{"formula": "C2HgN2Te2", "sg": "Cmce, #64", "xc": "r²SCAN+D3(BJ)", "volume per atom [Å³ per atom]": 24.4}
{"formula": "C7H7NO3Te", "sg": "P-1, #2", "xc": "rVV10", "volume per atom [Å³ per atom]": 10.7}